Compound, Case, Functional, Change in the cell's dipole moment on adsorption (positive if its positive end points outward) [e Å], Adsorbate-induced work function shift [eV], Zero-point energy correction to the adsorption energy [eV], "ΔS_ads^harm at 250 °C, 1 bar [J/(mol K)]"
bare (100) face of TiN, "MoO2Cl2 adsorbed, 1.16 nm² cell", r2SCAN+rVV10, -0.88, 1.34, 0.03, -207